First-principles data

We ran GGA-PBEsol on the band of the C-H stretch of CH bonded to two C and Ru (the lower in wavenumber of 2 such; one mode per cell) at the reacting site after the step RuCp2 → C10H9Ru* + H* (RuCp2 dissociates at a C-H bond of a ring) on O/Ir(111) at θ = 1/4 ML, fcc hollow sites, (2×2) (1.0 nm² cell) (remark: the product may have lower forms) and found that its mean length of the stretching bonds is 1.099 Å.
When the band of the symmetric C-H stretch of CH3 bonded to Si (3 modes per cell) at the reacting site before the step O-SiMe3* + SiH(NMe2)3 → O-SiH(NMe2)2* + SiMe3(NMe2) (earlier: SiMe3(NMe2) binds at O-H and loses NMe2 as HNMe2) on α-cristobalite SiO2(101) with a single-silanol density of 4.9 nm⁻² (1.6 nm² cell) is calculated with rev-vdW-DF2, the mean length of the stretching bonds is 1.103 Å.
When the band of the symmetric S-H stretch of hydrogen-bonded SH2 bonded to Zn (one mode per cell) at the reacting site after the step S-H* + MoO2Cl2 → S-MoO2Cl* + HCl on H2S-covered zinc-blende ZnS(110) (one molecule per topmost Zn, degree of dissociation into SH and H equal to 1/3) (1.2 nm² cell) is calculated with r2SCAN+rVV10 (remark: the product may have lower forms), the mean length of the stretching bonds is 1.368 Å, the Cartesian force constant between the bond's two atoms (along the bond) is 20.1 eV/Å² and the hydrogen-bond length from H to S is 2.48 Å.
When the band of the O-H stretch of hydrogen-bonded OH bonded to Ga and In (one mode per cell) at the reacting site after the step O-H* + O-SiH2(NEt2)* → (O)2SiH2* + HNEt2 (earlier: SiH2(NEt2)2 binds at O-H and loses NEt2 as HNEt2) on amorphous InGaZnO4 with 6.9 OH per nm² (1.2 nm² cell) is calculated with GGA-PBEsol (remark: one small patch, and a learned potential made the glass; the product may have lower forms), the mean length of the stretching bonds is 1.006 Å.
When the band of the Hf-Cl stretch of Cl bonded to Hf (mixed with the Hf-O stretch of OH bonded to two Hf; one mode per cell) at the reacting site before the step O-H* + (O)2HfCl2* → (O)3HfCl* + HCl (earlier: HfCl4 binds at O-H and loses Cl as HCl, then the grafted group loses Cl as HCl to another O-H; one surface proton had also moved) on hydroxylated m-HfO2(001) (7.6 μ-OH per nm²) (1.1 nm² cell) is calculated with r2SCAN+rVV10, the mean length of the stretching bonds is 2.359 Å and the Cartesian force constant between the bond's two atoms (along the bond) is 13.2 eV/Å².
When the band of the antisymmetric Ge-Si stretch of SiH2 bonded to two Ge (one mode per cell) at the reacting site before the step SiH2* → Si* + H2(g) (bridging the two atoms of one dimer (Ge and Ge)) on otherwise H-covered Si(001)-2×1 with a top layer of Ge (2.4 nm² cell) is calculated with r2SCAN+rVV10, the mean length of the stretching bonds is 2.337 Å and the Cartesian force constant between the bond's two atoms (along the bond) is 9.4 eV/Å².
When the band of the Mo-C stretch of C bonded to three Mo and O (one mode per cell) at the reacting site after the step W(CO)6 → W(CO)5* + CO* on bare (110)-oriented Mo (1.1 nm² cell) is calculated with rev-vdW-DF2 (remark: the product may have lower forms), the mean length of the stretching bonds is 2.165 Å.
When the band of the Si-N stretch of NH bonded to Hf and Si (one mode per cell) at the reacting site after the step N-H* + Hf(MeCp)2Me(OMe) → N-Hf(MeCp)2(OMe)* + CH4 on (0001)-oriented β-Si3N4 with 6.0 NH2 and 6.0 NH surface species per nm² (1.5 nm² cell) is calculated with rev-vdW-DF2 (remark: the product may have lower forms), the mean length of the stretching bonds is 1.735 Å.
We ran GGA-PBEsol on the band of the N-C stretch of CH3 bonded to N (mixed with the N-C stretch of CH2 bonded to C and N; rock of CH3 bonded to C; the highest in wavenumber of 3 such; one mode per cell) at the reacting site after the step Hf(NEtMe)4 → Hf(NEtMe)3* + NEtMe* on bare Ge(100), with buckled dimers (p(2×2)) (1.3 nm² cell) (remark: another conformer than in r2SCAN+rVV10; the product may have lower forms) and found that its mean length of the stretching bonds is 1.443 Å.
When the band of the antisymmetric Si-C stretch of CH3 bonded to Si (mixed with the Al-O stretch of OH bonded to two Al; rock of CH3 bonded to Si; 2 modes per cell) at the reacting site before the step O-SiMe3* + ZnEt2 → O-ZnEt* + SiMe3Et (earlier: SiMe3(NMe2) binds at O-H and loses NMe2 as HNMe2) on hydroxylated α-Al2O3(0001) (15.3 bridging OH/nm²) (1.4 nm² cell) is calculated with rev-vdW-DF2, the mean length of the stretching bonds is 1.893 Å.
We ran rev-vdW-DF2 on the band of the antisymmetric N-H stretch of hydrogen-bonded NH2 bonded to Al and Hf (one mode per cell) at the reacting site after the step N-H* + N-Hf(NH2)3* → (N)2Hf(NH2)2* + NH3 (earlier: HfCl4 binds at N-H and loses Cl as HCl, then NH3 replaces the grafted group's Cl with NH2, releasing HCl (three times)) on (NH2 + H)/AlN(10-10) at full coverage (one NH2 atop each surface Al, one H atop each surface N) (0.9 nm² cell) (remark: the product may have lower forms) and found that its mean length of the stretching bonds is 1.035 Å.
When the band of the antisymmetric Ru-B stretch of B bonded to three Ru (mixed with the antisymmetric stretch of H bonded to B and Ru; the higher in wavenumber of 2 such; one mode per cell) at the reacting site after the step BH3 → BH2* + H* on bare (0001)-oriented Ru (1.0 nm² cell) is calculated with r2SCAN+rVV10 (remark: the product may have lower forms), the mean length of the stretching bonds is 2.069 Å, the Cartesian force constant between the bond's two atoms (along the bond) is 8.1 eV/Å² and the share of the named motion in the band is 77 %.
When the band of the Sn-O stretch of O bonded to Mo and two Sn (3 modes per cell) at the reacting site after the step MoO2Cl2 → MoO2Cl* + Cl* on adsorbate-free rutile SnO2(110) (1.3 nm² cell) is calculated with GGA-PBEsol (remark: the product may have lower forms), the mean length of the stretching bonds is 2.125 Å.
When the band of the O-H stretch of hydrogen-bonded OH bonded to Hf and two La (one mode per cell) at the reacting site after the step O-HfCl3* + H2O → O-HfCl2(OH)* + HCl (earlier: HfCl4 binds at O-H and loses Cl as HCl) on hydroxylated hexagonal La2O3(0001) surface with 10.0 OH/nm² (1.2 nm² cell) is calculated with r2SCAN+rVV10 (remark: one of several forms of this termination; the product may have lower forms), the mean length of the stretching bonds is 0.974 Å, the Cartesian force constant between the bond's two atoms (along the bond) is 43.6 eV/Å² and the hydrogen-bond length from H to O is 2.03 Å.
We ran rev-vdW-DF2 on the band of the Mo-F stretch of F bonded to Mo and Rh (mixed with the skeletal bend at Rh bonded to F and 9 Rh; the lower in wavenumber of 2 such; one mode per cell) at the reacting site after the step MoF6 → MoF5* + F* on bare (111)-oriented Rh (1.0 nm² cell) (remark: the product may have lower forms) and found that its mean length of the stretching bonds is 2.055 Å.